First-principles data

compound & space group & case & theory & remark & result \\
\hline
CF₂In₂ & P3̄m1, #164 & - & B1WC & - & theoretical energy gap 0.39 eV \\
CaHgPH & P63mc & - & GGA-PBEsol & - & electron band mass 0.31 mₑ \\
Co₄MnTi & F4̄3m, #216 & (001)-plane biaxial strain: +1.5% & GGA-PBEsol & - & density ρ 7.937 g/cm³; nearest-neighbor distance averaged over all atoms 2.432 Å; minimum distance from Co to its nearest neighbors 2.305 Å; first-shell Co bond distance (max.) 2.349 Å; out-of-plane strain normal to (001) -1.361 % \\
Co2NiCu3Sn2 & Pm & +0.5% uniaxial strain along [001] & GGA-PBEsol & - & first-shell Co bond distance (max.) 2.827 Å; ⟨ε_⊥⟩ -0.167 % \\
F₆GaSc & R3̄, #148 & - & HSE06 & doubtful & harmonic mean of the directional hole effective masses 3.480 mₑ \\
CdSnTe₄Zn₂ & I4̄, #82 & (001)-plane biaxial strain: +0.75% & CAM-B3LYP & - & theoretical direct gap E_g,dir 4.205 eV \\
In6GaAlN8 & P3m1 & - & r²SCAN & - & harmonic mean of the directional hole effective masses 0.254 mₑ \\
C₅H₄P₂O₃Te₂ & P1̄, #2 & - & rVV10 & - & cell volume per atom 15.1 Å3/atom \\
Pb4ZnSe4Te & P3m1 & - & GFN1-xTB (tight binding) & - & B_0 72 GPa \\
Ag₂CdGeSe₃Te & Cm, #8 & -0.5% uniaxial deformation along [100] & SOGGA & - & cell volume per atom 26.6 Å3/atom \\
Ni₇W & Fm3̄m, #225 & ε = +2.4% along [111], all other strain components zero & LDA & - & DOS within ~0.2 eV of E_F 1.176 states/eV per atom \\
Ag₃Mg₄ & I4/mmm, #139 & - & r²SCAN & - & theoretical energy gap 0.00 eV \\
Ni2In-type FeGeMn & - & - & optB88-vdW & - & net magnetization 1.29 μB/atom \\
Cd₂Hg₂S₂SeTe & Cm, #8 & chemically ordered, R3m & r²SCAN & - & cell volume per atom 29.0 Å3/atom \\
Na₂O₄RbTc & I4̄, #82 & - & PET-OMat-S (machine-learned potential) & - & G_VRH 16.88 GPa; E_Hill 44.09 GPa; elastic tensor component C11 75.59 GPa; elastic tensor component C12 23.17 GPa; elastic tensor component C13 28.47 GPa; elastic tensor component C33 41.68 GPa \\
CuPd₂Sn & P4/mmm, #123 & - & HSE06 & - & elastic tensor component C13 134.5 GPa; elastic tensor component C33 191.8 GPa; elastic tensor component C44 64.12 GPa; VRH Poisson's ratio 0.357; longitudinal wave speed c_L in a polycrystal 4.435 km s⁻¹; isotropic aggregate V_S 2.094 km s⁻¹ \\